DFT results

Formula, Symmetry, Case, Functional, Remark, E_form [eV]
Al2As3Ga, P3m1, "neutral Vac_As center (next to 3 Al and 1 Ga), 24-atom supercell, elemental reference states", LDA, -, 3.7
CSi3, P3m1, "neutral Vac_Si center (next to 1 C), Si-rich limit, 36-atom supercell", AM05, doubtful: it includes the strain energy of another functional's geometry, -0.7
CSi7, P-43m, "neutral C_Si center (next to 1 C), Si-rich limit, 32-atom supercell", PBE, -, 0.5
AlGaIn2O6, P-6m2, "neutral Vac_O center (next to 1 Ga and 3 In), 30-atom supercell, elemental reference states", LDA, doubtful: it includes the strain energy of another functional's geometry, 5.0